Calculated properties

compound, space group, method, remark, directionally averaged hole effective mass (harmonic mean) [m0]
Ba2CdTeO6, R-3, DFT (r2SCAN), doubtful, 1.532
MgGe3S2Se2, R-3m, DFT (r2SCAN), -, 0.159